Simulation summary

At the SevenNet-0 (machine-learned potential) level, AlAu3Pd3Ni (C2/c, #15) shows a volume per atom of 15.7 Å³ per atom.

According to hybrid DFT (HSE06), InPd5Co4 (P4/mmm, #123) (remark: doubtful: the cell isn't fully relaxed) has a calculated bandgap of 0.00 eV.

At the DFT (r2SCAN) level, WNi4 (I4/m) shows a single-crystal elastic constant C33 of 346.2 GPa, a single-crystal elastic constant C44 of 157.4 GPa, an isotropic Poisson ratio (VRH) of 0.322, a longitudinal wave velocity of the polycrystalline aggregate of 5.739 km s⁻¹, an isotropic aggregate V_S of 2.941 km s⁻¹ and an elastic-constant Debye temperature T_D of 436.3 K.

According to hybrid DFT (HSE06), SnSTe (P2_1/m, #11) (remark: doubtful: it includes the strain energy of another functional's geometry) has a formation enthalpy of -0.20 eV atom⁻¹.

At the DFT (r2SCAN) level, Na2HgSnSe4 (I-42m) shows a volume per atom of 25.8 Å³ per atom.

According to sX-LDA, LaRbS2 (R-3m, #166) has a calculated smallest valence-to-conduction band gap at the same k-point of 3.140 eV and a hole effective mass (harmonic mean over directions) of 0.708 m_e.

At the hybrid DFT (HSE06) level, AlB2N2P (P3m1, #156) shows a calculated smallest valence-to-conduction band gap at the same k-point of 1.900 eV.

At the MACE-MPA-0 (machine-learned potential) level, In2Al2P3Sb (R3m) (-2% biaxial strain in the (11-20) plane) shows a volume per atom of 24.8 Å³ per atom.